{"compound": "CuAlO2 (copper aluminum dioxide)", "space_group": "P4_12_12", "method": "HSE06", "theoretical smallest direct gap [eV]": 3.01, "volumetric mass density [g/cm³]": 4.29, "energy above the lowest-energy combination of other phases [meV atom⁻¹]": 142, "expt.": "CuAlO2 (delafossite, R-3m): density 5.06 g/cm³"}
{"compound": "LaIrC2", "space_group": "P4_1", "system": "ion: Cu, by: interstitial, directions: 1", "method": "a learned potential (on structures that it relaxed and DFT didn't)", "ML-potential diffusion barrier for interstitial copper along the most favourable path [eV]": 1.27}
{"compound": "Zn5Re2N8", "space_group": "I-4m2", "method": "r²SCAN", "shear modulus of elasticity [GPa]": 59, "elastic modulus (E) [GPa]": 153}
{"compound": "claudetite (arsenious oxide)", "method": "r2SCAN+D4", "magnetic moment per atom [Bohr magnetons per atom]": 0.00}
{"compound": "MgTi36InSi16N18", "space_group": "P-6m2", "method": "r²SCAN", "ΔEf [eV per atom]": -1.28}
{"compound": "Ag4PbMg2SnS8", "space_group": "P-4", "system": "(101) surface plane", "method": "r2SCAN+rVV10", "E_surf [J m⁻²]": 0.54}
{"compound": "Ni27MnO28", "space_group": "C2/m", "method": "r2SCAN+U", "maximum local magnetic moment [μ_B]": 4.17, "magnetisation μ0M [T]": 0.07, "FM stabilisation energy against the most favourable competing order [meV per magnetic atom]": -107}
{"compound": "Mg8MoCd8Sn15As32", "space_group": "P-4", "method": "r2SCAN+rVV10", "ΔEf [eV per atom]": -0.27}
{"compound": "Ti10NbV17S48", "space_group": "C2/m", "system": "(001) surface plane", "method": "RPBE", "Ead of S using RPBE [eV]": -1.18}
{"compound": "Y2Al2Si2As", "space_group": "R-3m", "system": "(01-15) surface plane", "method": "r²SCAN", "remark": "on (01−15), N next to Al, H to Si and Y", "r²SCAN co-adsorption energy of adjacent NH3 fragments [eV]": -0.72}
{"compound": "V9N4", "space_group": "R-3m", "system": "(01-12) surface", "method": "r²SCAN", "E_surf [J m⁻²]": 2.84}
{"compound": "Bi2MgO5", "space_group": "Pbca", "method": "r²SCAN", "K0 [GPa]": 104}
{"compound": "Zn16PbGe15Sb31I", "space_group": "P1", "method": "HSEsol", "volumetric mass density [g/cm³]": 5.71}
{"compound": "Sr3PbSe4", "space_group": "Pm-3m", "system": "neutral vacant Se site (VSe)", "method": "r2SCAN+rVV10", "vacancy-induced Δμ_tot [μ_B]": 0.00}
{"compound": "In3AlO6", "space_group": "Ia-3", "system": "(111) surface plane", "method": "r²SCAN", "E_surf [J m⁻²]": 1.00}
{"compound": "TiPt5Si", "space_group": "P4/mmm", "method": "r2SCAN, harmonic", "softest optical mode frequency at the Γ point (r2SCAN, negative for an unstable mode) [1/cm]": 85, "highest optical phonon frequency at the Gamma point calculated with r2SCAN without LO/TO splitting [1/cm]": 383, "lowest r2SCAN vibrational frequency among modes that double the unit cell (negative for an imaginary mode) [1/cm]": 48, "largest-magnitude imaginary frequency in the r2SCAN phonon spectrum (shown as negative, 0 if none) [1/cm]": 0, "ω_max (r2SCAN) [1/cm]": 389, "centre of gravity of the r²SCAN vibrational density of states [1/cm]": 167}
{"compound": "Sr3AlHO4", "space_group": "I4/mcm", "system": "face: (0 0 1)", "method": "r2SCAN, with faces that a learned potential relaxed and DFT didn't", "energy of formation of a 5 nm nanocrystal based on surface slabs optimised with an ML potential instead of DFT [eV per atom]": -2.642}
{"compound": "SnV4O12", "space_group": "C2", "method": "HSE06 (on a learned potential's structures, which DFT didn't relax again where its forces were small, with any size correction from that potential's own relaxations, and in HSE06's lattice)", "lowest barrier to long-range interstitial Cu migration with the HSE06 hybrid functional [eV]": 0.94}
{"compound": "In2Te2S", "space_group": "Imm2", "method": "r2SCAN+rVV10", "ΔEf [eV per atom]": -0.49}
{"compound": "BaAc2GeSe2", "space_group": "P-3m1", "system": "(10-11) surface plane", "method": "r2SCAN+rVV10", "E_surf [J m⁻²]": 0.82}
{"compound": "Ba3Sb2O8", "space_group": "R-3m", "method": "HSE06", "theoretical smallest direct gap [eV]": 4.64, "bandgap calculated with spin–orbit coupling (SOC) [eV]": 4.62}
{"compound": "Ca3AsN", "space_group": "Pnma", "method": "r2SCAN+rVV10", "volumetric mass density [g/cm³]": 3.30, "energy above the lowest-energy combination of other phases [meV atom⁻¹]": -139, "cohesive energy of the solid [eV per atom]": 4.24}
{"compound": "Ge9Se16F4", "space_group": "I-4", "method": "HSE06", "theoretical smallest direct gap [eV]": 2.60}
{"compound": "NaRh3O6", "space_group": "Pmm2", "method": "r²SCAN", "Wulff-shape surface energy Σγ_hkl A_hkl/ΣA_hkl [J m⁻²]": 0.33, "area fraction of the dominant facet family in the Wulff shape [%]": 81, "flatness of the crystal's equilibrium form": 7.98, "degree of elongation of the equilibrium particle shape": 1.02, "particle sphericity from the Wulff construction": 0.49}
{"compound": "RbGaPo2", "space_group": "C2/c", "method": "HSE06", "cell volume per atom [Å3/atom]": 42.5}
{"compound": "MgGa2Se4 (magnesium gallium selenide)", "space_group": "R-3m", "method": "HSE06+D3", "cell volume per atom [Å3/atom]": 23.1}
{"compound": "Zr2Cu3", "space_group": "I4/mmm", "method": "r²SCAN", "shear modulus of elasticity [GPa]": 46, "elastic modulus (E) [GPa]": 124, "expt.": "Zr2Cu3 (amorphous): Young's modulus 74.5 GPa (293 K)"}
{"compound": "ilmenite-type MgGeO3", "space_group": "R-3", "system": "(0001) surface", "method": "band alignment (HSE06, as a correction to r2SCAN+rVV10)", "lower of the HSE06 electron and hole injection barriers from InP [eV]": 1.07, "hole barrier height Φh from InP (HSE06, most stable facet) [eV]": 1.07, "HSE06 conduction band offset relative to InP for the most stable surface [eV]": 3.47}
{"compound": "Cs2La2Ti3O10", "space_group": "P2_1/c", "method": "r²SCAN", "cell volume per atom [Å3/atom]": 14.6}
{"compound": "In3GaSe4S2", "space_group": "I4_1/amd", "method": "r2SCAN+rVV10", "K0 [GPa]": 53}
{"compound": "MgInAsTe", "space_group": "P3m1", "method": "r2SCAN+rVV10", "shear modulus of elasticity [GPa]": 19, "elastic modulus (E) [GPa]": 51}
{"compound": "Mn9Pt2B8", "space_group": "Pbam", "method": "r²SCAN", "remark": "the magnetic order is undecided", "magnetic moment per atom [Bohr magnetons per atom]": 0.00}